* polar orthorhombic HfO2 [Pca2_1], Hf-site Mg next to O-site C (Mg_Hf–C_O), charge +1, spin 1/2, on the O site with 3 Hf at a mean 2.10 Å, about C1 symmetry, nucleus: Hf with 7 O at 2.10 to 2.29 Å, 2.99 Å from the atom with the most spin: HSE06 (remark: the electron may be partly the host's own; the isotropic part lacks core polarization) principal ¹⁷⁷Hf hyperfine value (smallest in size) 34.8 MHz, principal ¹⁷⁷Hf hyperfine value (middle in size) 35.1 MHz, principal ¹⁷⁷Hf hyperfine value (largest in size) 40.7 MHz